Calculated properties

According to DFT-r2SCAN, SrMgC4 in C2/m (remark: doubtful: the cell and its end members may not have kept one structure) has a mixing energy relative to MgC2 and SrC2 in the C2/m structure of 0.513 meV per atom.